Crystal	Method	Remark	Surface-diffusion hop rate per path, lowest-barrier direction, 25 °C [s⁻¹]	Surface-diffusion hop rate per path, lowest-barrier direction, 100 °C [s⁻¹]	Surface-diffusion hop rate per path, lowest-barrier direction, 250 °C [s⁻¹]	Surface-diffusion hop rate per path, lowest-barrier direction, 400 °C [s⁻¹]
single tungsten atom on the (0001) face of zirconium	transition-state theory on r2SCAN+rVV10 with PBEsol's prefactor	this method missed its lab check on barriers; functionals disagree on its spin; the slab's magnetism may be an artefact	1.3e+08	8.7e+08	7.7e+09	2.6e+10